DFT results

Within DFT-PBEsol, a F substitutional on O (5-fold site) in orthorhombic GdAlO₃ (gadolinium aluminate) in Imma, #74 (substituted fraction x = 1/24) is found to have a total spin magnetic moment of the cell of 55 μB and a maximum site-projected spin moment of 6.765 μB.
Within DFT-r2SCAN, tetragonal Fe₂Ga₈AlIn in I4/m, #87 is found to have a density ρ of 6.710 g/cm^3, a mean distance to the closest neighbouring atom of 2.495 angstrom, a lattice constant a of 6.358 angstrom, a lattice constant c of 9.933 angstrom, an average distance from Al to its 2 nearest neighbors of 2.392 angstrom and an average distance from In to its 2 nearest neighbors of 2.575 angstrom.
Within DFT-r2SCAN, a neutral Cu antisite on the Pt site (next to 8 Cu and 4 Pt) in orthorhombic Pt₃Cu₅ in Cmmm, #65 (supercell of 32 atoms) is found to have a density of states N(E) averaged over approximately EF ± 0.4 eV of 0.584 states/eV per atom.
Within DSH, a neutral O monovacancy in tetragonal CsO₄Br in I4₁/amd, #141 (supercell of 24 atoms) is found to have a computed max. energy gap near EF of 8.213 eV and a computed energy gap between occupied and unoccupied states of 8.213 eV.
Al2In2SbTe3 in Imm2 was studied in PET-MAD-S 1.6 (machine-learned potential), where its compression modulus equals 50 GPa.
Within DFT-HSE06, a film with its surfaces parallel to the (101̄0) planes of Sc₃Ru₂NiSn₃ (ca. 13 Å thick, in the ordered crystal's own setting) is found to have a density of states N(E) averaged over approximately EF ± 0.2 eV of 0.630 states/eV per atom.
The (100) surface of orthorhombic In₂Ga₃As₂Sb₃ in Imm2, #44 (d_slab = 8.6 Å) was studied in DFT-HSE06 (remark: doubtful: it includes the strain energy of another functional's geometry), where its surface energy per unit area equals 0.5 J m-2.
Within DFT (LDA), the (100) surface of tetragonal InGa₂Al₂P₅ in I4̄m2, #119 (d_slab = 5.9 Å) (remark: doubtful: it includes the strain energy of another functional's geometry) is found to have a surface energy per unit area of 1.0 J m-2.
Within DFT-r2SCAN, ZrSiO4 in C2/c is found to have a harmonic average of the effective mass of holes over crystal directions of 1.571 m_e.
Within DFT-r2SCAN, monoclinic ZnCdS₂ in Pm, #6 is found to have a harmonic average of the effective mass of holes over crystal directions of 0.444 m_e and an excess enthalpy over a mechanical mixture of R3m CdS and R3m ZnS of 14.44 meV atom⁻¹.
A Pd substitutional on Ag in orthorhombic La₂AgCu₃ in Fmmm, #69 (substituted fraction x = 1/6) was studied in PET-MAD-S 1.6 (machine-learned potential), where its energy of substitution equals -1.2 eV.
Within mTASK, Mg2Zn3Al in R-3m is found to have a density of states N(E) averaged over approximately EF ± 0.4 eV of 0.277 states/eV per atom.
Within r²SCAN+SOC, a neutral Ru-on-Ir antisite in Ru5Ir in P-62m (36-atom cell) is found to have a density of states N(E) averaged over approximately EF ± 0.4 eV of 0.787 states/eV per atom.
Nb3Au in Pm-3n was studied in TASK, where its density of states N(E) averaged over approximately EF ± 0.4 eV equals 1.095 states/eV per atom.
The neutral Ge self-interstitial in monoclinic Si₅Ge₄Sn in Cm, #8 (supercell size: 30 atoms, reference: pure elements) was studied in DFT (LDA) (remark: doubtful: it includes the strain energy of another functional's geometry), where its formation enthalpy equals 3.0 eV.
An In substitutional on Mg in hexagonal Mg₃Pd₂AuGa₃ in P6̄2m, #189 (substituted fraction x = 1/9) was studied in WC (remark: doubtful), where its density of states N(E) averaged over approximately EF ± 0.4 eV equals 0.293 states/eV per atom.
tetragonal NaMg₂AlSe₄ in I4̄2m, #121 was studied in MACE-MPA-0 (machine-learned potential), where its formation energy equals -1.1 eV per atom.
Within DFT-HSE06, an ultrathin sheet of AlBiSe is found to have a valence band maximum below the vacuum level of 4.6 eV.
Within DFT-r2SCAN, the (001) surface of WGe2 in Pnma (12.8 Å film) is found to have a density of states N(E) averaged over approximately EF ± 0.2 eV of 0.318 states/eV per atom.
Within optB88-vdW, a neutral Ge monovacancy in hexagonal Sc₄InGeC₂ in P6̄m2, #187 (supercell size: 32 atoms, reference: pure elements) (remark: doubtful: it includes the strain energy of another functional's geometry) is found to have a formation enthalpy of 1.7 eV.
Within PET-OMat-S (machine-learned potential), Ir4Ni in R-3m is found to have a compression modulus of 302 GPa.
Within DFT-HSE06, tetragonal Ba₂SrPbO₅ in P4̄2m, #111 (remark: doubtful: the cell and its end members may not have kept one structure) is found to have an excess enthalpy over a mechanical mixture of P4̄3m Ba₃PbO₅ and P4̄3m Sr₃PbO₅ of 3.632 meV atom⁻¹.
Within DFT-r2SCAN, cubic ScZrRuCo in F4̄3m, #216 is found to have an atomic volume of 16 A^3/atom.
The (100) surface of FeNi4 in C2/m (10.7 Å film) was studied in DFT-PBEsol, where its density of states N(E) averaged over approximately EF ± 0.2 eV equals 1.308 states/eV per atom, its spin polarization near the Fermi level equals -73.54 % and its maximum site-projected spin moment equals 2.739 μB.
Within DFT-r2SCAN, monoclinic IrPt₅Pd₄Si₅ in C2, #5 (dopant pair: middle) (remark: doubtful: the cells may differ in a second way, such as a distortion that only some of them made, so their differences needn't come from the stated change) is found to have an energy of the pair relative to the two isolated defects of 0.061 eV.
The (10-10) surface of GdCuCd in P-62m (6.4 Å film) was studied in HSE03, where its work function Φ equals 3.2 eV.
Within DFT-PBEsol, SnGe3RuP4 in P1 is found to have a computed energy band gap of 0.8 eV.
Within DFT-r2SCAN, a neutral O vacancy (site 2 of 2) in MgMnSe2O8 in I-4m2 (36-atom cell) is found to have an average outward movement of the atoms coordinating the defect site of -0.130 angstrom and a largest displacement magnitude among host-lattice atoms of 0.439 angstrom.
Within DFT-PBEsol, the (110) surface of tetragonal Pt₈Pd in I4/mmm, #139 (d_slab = 11.7 Å) is found to have a density of states N(E) averaged over approximately EF ± 0.2 eV of 1.841 states/eV per atom.
A neutral Sc-on-Se antisite (next to 4 Sc and 2 Y) in YScSe2 in P4/mmm (32-atom cell, from the pure elements) was studied in r²SCAN+D3(BJ)-ATM+SOC (remark: doubtful: it includes the strain energy of another functional's geometry), where its formation enthalpy equals 5.4 eV.
The (100) surface of ScInCrF6 in C2 (5.8 Å film) was studied in r²SCAN+rVV10, where its computed energy band gap equals 2.1 eV.
Within DFT-HSE06, the (110) surface of tetragonal Ru₂Rh₂NiAl₅ in P4mm, #99 (d_slab = 4.2 Å) is found to have a density of states N(E) averaged over approximately EF ± 0.2 eV of 0.447 states/eV per atom.